Computed values

1. thallous nitrite (TlNO₂) (space group P3₁21, trigonal), +2.4% (0001) biaxial strain, out-of-plane dimension fixed: r2SCAN mean electron effective mass 1.16 electron masses
2. AgMo₂O₈Sc (space group P3̄m1, trigonal): AM05 (remark: doubtful) mean electron effective mass 1.30 electron masses
3. PbHfN2O8 (space group P-3): r2SCAN (remark: doubtful) mean electron effective mass 4.05 electron masses
4. C9H5F3MoO3 (space group P1), at 2 GPa: optB86b-vdW (remark: doubtful) mean electron effective mass 9.09 electron masses
5. Pb₃SSnTe₃ (space group Cm, monoclinic): r2SCAN mean electron effective mass 0.17 electron masses
6. C₁₂H₁₀Cl₂CdN₂O₄ (space group P1̄, triclinic): rVV10 mean electron effective mass 5.72 electron masses
7. SnSr₃Te₄ (space group Pmm2, orthorhombic): mBJ mean electron effective mass 0.44 electron masses
8. Ba₃O₅Sn (space group P4̄3m, cubic): OFR2 mean electron effective mass 0.44 electron masses
9. Na₂PS₄Tl (space group I4̄2m, tetragonal): r2SCAN mean electron effective mass 1.33 electron masses
10. BeSe₄Zn₃ (space group P4̄3m, cubic), uniaxial strain ∥ [001]: +3%, transverse dimensions constant: GLLB-SC mean electron effective mass 0.15 electron masses
11. BaBiAsO6 (space group P312): PBEsol mean electron effective mass 0.47 electron masses
12. C₆H₁₈Si₂Po (space group C2/c, monoclinic): rVV10 mean electron effective mass 0.47 electron masses
13. Pb5HgSeTe5 (space group P3m1): r2SCAN (remark: doubtful) mean electron effective mass 0.28 electron masses
14. C₂₆H₂₆S₂ (space group P1̄, triclinic), under 2 GPa pressure: optB88-vdW mean electron effective mass 2.72 electron masses
15. BaSnZrTiO6 (space group P4mm), -0.75% biaxial strain in the (001) plane: PBEsol (remark: doubtful) mean electron effective mass 0.79 electron masses
16. As₂BaCa₂OSr (space group I4mm, tetragonal): SCAN mean electron effective mass 0.26 electron masses
17. CaO₈Se₂Tl₂ (space group R3̄m, rhombohedral): PBEsol mean electron effective mass 0.64 electron masses
18. lead(II) carbonate (PbCO₃) (space group Pmmn, orthorhombic): HSE06 (remark: doubtful) mean electron effective mass 2.74 electron masses
19. Ba₂NbO₆Tl (space group Fm3̄m, cubic): r2SCAN mean electron effective mass 0.33 electron masses
20. MgCu2SiSSe3 (space group Cm): MS2 mean electron effective mass 0.18 electron masses
21. NO₂PbTa (space group P4mm, tetragonal): HISS+SOC mean electron effective mass 0.38 electron masses
22. LaScAl2O6 (space group P4/mmm), +1.5% shear strain between [100] and [001]: LDA mean electron effective mass 0.64 electron masses
23. C₄O₂S₄ (space group P2₁/c, monoclinic), under 1.5 GPa pressure: HISS mean electron effective mass 1.99 electron masses
24. Al₄Ga₂P₃Sb₃ (space group P4̄m2, tetragonal), biaxially strained by -2.4% in the (001) plane: r2SCAN mean electron effective mass 0.28 electron masses